Calculated properties

GGA-PBEsol gives In2Ga5AlN8 (space group Cm) (+4.5% biaxial strain in the (100) plane, other dimensions held) an electron band mass of 0.10 m_0.

RPBE gives MgBa2TeO6 (space group Fm-3m) an electron band mass of 0.36 m_0.